Calculated properties

## ordered W₀.₆Mo₀.₄ (0001) surface (R-3m), slab thickness = 9.1 Å
WC results
work function: 3.71 eV

## Au3Sn2Bi (P21/m), (010) surface, 6.3 Å film
WC results
work function: 4.35 eV

## Ag3 Mg4 Rh2 (0001) surface (P-3m1), slab thickness = 8.4 Å
GGA-PBEsol results
work function: 4.22 eV

## As1 Bi1 La1 Ni2 (100) surface (P4/nmm), slab thickness = 4.4 Å
LDA results
remark: doubtful: the cells may differ in a second way, such as a distortion that only some of them made, so their differences needn't come from the stated change
work function: 4.19 eV

## dibarium nitride (10-11) surface (R-3m), slab thickness = 6.7 Å
r²SCAN results
work function: 2.14 eV

## IrCo3 (P-6m2), (11-20) surface, 3.9 Å film
GGA-PBEsol results
work function: 4.63 eV

## Cu4 Hf1 Zn4 (100) surface (I4/mmm), slab thickness = 4.2 Å
vdW-DF2 results
work function: 4.80 eV

## Al1 Sn4 (001) surface (Ccce), slab thickness = 13.2 Å
EV93 results
work function: 3.80 eV

## FeCo4Ge (C2/m), (100) surface, 14.9 Å film
GGA-PBEsol results
work function: 4.44 eV

## Ca1 Fe1 Mn1 Si2 (100) surface (I-4m2), slab thickness = 7.7 Å
BLYP results
work function: 3.06 eV

## Mg5 Rh6 Si1 (010) surface (Cmmm), slab thickness = 6.4 Å
GGA-PBEsol results
work function: 4.20 eV

## Co5 Ga4 Mg1 (110) surface (P4/mmm), slab thickness = 8.1 Å
HSE results
remark: doubtful
work function: 4.17 eV